First-principles data

According to r2SCAN+rVV10, the Fm-3m Ag(111)/P-3m1 MgBr2(0001) interface has a shortest film–substrate distance of 3.33 Å and an interfacial dipole of 0.778 eV.
According to r2SCAN, MgV3O4 [C2/m, no. 12] has a density of 5.16 g/cm3, an E_compound − E_competing phases of 39 meV atom⁻¹ and an energy of cohesion of 5.79 eV atom⁻¹.